Task: estimate the r²SCAN result for a Zn atom (bonded to 4 O; to 5 O without the defect; 3.38 Å from the defect) at interstitial H (charge -1; as H on metal; nearest metals Zn at 1.7 Å, Zn at 1.7 Å, Ga at 2.9 Å, Zn at 3.1 Å and Ga at 3.4 Å) in amorphous In-Ga-Zn-O (In:Ga:Zn = 1:3:6) (remark: not checked against measurements; a learned potential made the glass; usually not the lowest form at this charge; without the cell's charged background, about 0.2 eV higher per unit of positive charge; with the core hole its sign may differ).
Answer: initial-state Zn 1s binding-energy shift (relative to its element's mean in the defect-free film) -0.41 eV and initial-state Zn 1s binding-energy shift (relative to the same atom without the defect) 0.07 eV

Task: estimate the result of a mean-field microkinetic model on r2SCAN+rVV10//rev-vdW-DF2 (worse than guessing on published processes) for Rh thermal ALD on Rh(100) with Rh(C2H4)2(acac) as precursor and SiH4 as co-reactant (doses: 10 Pa for 2 s then 100 Pa for 10 s, with 5 s purges, acac: acetylacetonate) (remark: this model missed its lab check; the model has no sink for the precursor's carbon, so any that stays limits growth; no growth of Rh, with solid Si favoured; that may be false, as this functional puts deposition too far uphill).
Answer: net Rh growth per cycle (200 °C) 0.00 atoms/nm², net Rh growth per cycle (300 °C) 0.00 atoms/nm² and net Rh growth per cycle (400 °C) 0.00 atoms/nm²

Q: What does r²SCAN give for an O atom (bonded to 3 Ga; 3.39 Å from the defect) at an O vacancy holding one H (charge -1; as H on metal; the missing O was bonded to 3 Ga; nearest metals Ga at 1.4 Å, Ga at 1.7 Å, Ga at 2.1 Å, Ga at 3.1 Å and Ga at 3.5 Å) in non-crystalline Ga2O3 (remark: not checked against measurements; a learned potential made the glass; metals trap two of the electrons; without the cell's charged background, about 0.2 eV higher per unit of positive charge; with the core hole its sign may differ)?
A: The initial-state O 1s binding-energy shift (relative to its element's mean in the defect-free film) is -0.81 eV and the initial-state O 1s binding-energy shift (relative to the same atom without the defect) is -0.03 eV.

Q: What does r2SCAN+rVV10 give for an individual Pt atom on the (100) surface of Ta?
A: The distance to the nearest Ta atom (at its lowest site) is 2.68 Å, the height above the clean surface's outermost atom (at its lowest site) is 1.54 Å, the Bader charge (at its lowest site) is -1.27 e and the magnitude of its Hirshfeld spin moment (at its lowest site) is 0.00 μB.

Task: estimate the DD-RSH-CAM result for B on O's site in MgO (Fm-3m).
Answer: emission peak if radiative (electron capture at charge +4) 3.49 eV and emission width at 300 K (electron capture at charge +4) 0.75 eV

Q: What does r²SCAN give for the W_Al substitution at the CSL Σ3 (112)[1-10] symmetric tilt boundary in Al3Sc with the L1_2 structure (solute at the most compressed Al site of the GB, 1 atom per 1.64 nm²) (remark: not checked against measurements)?
A: The segregation energy from a substitutional site in bulk Al3Sc (negative if bound) is -0.07 eV.

Q: What does PBEsol (partly with r2SCAN force constants) + T-matrix give for a substitutional gold impurity at the indium site in GaInZnO4 (R3m) (ordered structure, neutral charge state) (remark: not checked against measurements; the real, disordered material conducts heat much less well)?
A: The lowest resonant phonon-scattering frequency (sharp or broad, from the scattering phase shifts) is 3.0 THz.

Task: estimate the optB88-vdW//rev-vdW-DF2 result for the splitting of surface-bound SiH2I2 into surface-bound SiHI2 and one hydrogen adatom on the Si termination of C54-TiSi2(111) precovered with CH3CH(CH3)O at an areal density of 4.4 nm⁻² (1.36 nm² surface supercell) (remark: the same calculation in rev-vdW-DF2 missed its lab check on clean surfaces' barriers; the surface itself rearranges; the layer rearranges into a higher form than its reference, and a lower one may exist; the layer has a lower arrangement that the search missed; counts from the reactant's rearranged layer; the top may be too high, as its layer is in a higher form than the reactant's; the search may have missed a lower arrangement of the layer).
Answer: reverse activation barrier from the separately adsorbed products 1.43 eV

Q: What does binary-encounter-Bethe (BEB) theory on G0W0 levels//ωB97X-D3(BJ) give for gaseous Zr(OMe)4(OMe2) (name: (dimethyl ether)tetramethoxozirconium) (remark: not checked against measurements)?
A: The total electron-impact ionization cross section at 10 eV is 0.129 Å², the total electron-impact ionization cross section at 12 eV is 1.55 Å², the total electron-impact ionization cross section at 15 eV is 4.29 Å², the total electron-impact ionization cross section at 20 eV is 11.3 Å², the total electron-impact ionization cross section at 30 eV is 21.5 Å² and the total electron-impact ionization cross section at 50 eV is 30.6 Å².

Q: What does r²SCAN give for tantalum diffusing by the vacancy mechanism in AlV2C (P63/mmc) (replacing aluminum, with an aluminum-site vacancy as its partner) (remark: not checked against measurements)?
A: The solute-vacancy binding energy (positive if they attract) is 0.01 eV.

Task: estimate the HISS result for a Si vacancy with added 4 H near the interface of SiO2 on the polar faces of 4H-SiC (4H-SiC(0001) Si-face/SiO2, interface no. 1, 0.7 Å on the semiconductor side) (remark: one site in one model; one charge is only metastable; the defect moves or rebonds away from this site; includes a wider rearrangement of the stack; its depth differs with its charge; a broken-symmetry spin state; the same calculation in HSE06 missed its lab check).
Answer: transition level above valence band of 4H-SiC (+3/+2) -1.34 eV

Task: estimate the TASK result for an N vacancy with added F near the Si2N2O/Si(001) interface (0.2 Å deep in Si, measured from interface 1) (remark: one site in one model; shallow levels aren't counted).
Answer: stable charge across the gap of Si 0.00 e